DFT results

When intermetallic La2Ru4ZnSn3 (P-4m2) (at the lattice parameters of La2Ru4ZnGe3) is calculated with HSE06, the theoretical E_gap is 0.0 eV.
When lead cadmium tin sulfide (Pb2CdSn2S5) (R-3m) ((0001) in-plane biaxial strain of +0.75%) is calculated with PBEsol (remark: doubtful: the gap is so narrow that the bands may be crossed or inverted), the theoretical E_gap is 0.1 eV.